Computed values

Ac1 Pt2 Sb2 Sr1 (P-3m1, no. 164) by PBEsol => electrical resistivity at 300 K 28.1 μΩ·cm
Ge3 Hf3 Re1 W2 (Amm2, no. 38) by r2SCAN => electrical resistivity at 300 K 156.5 μΩ·cm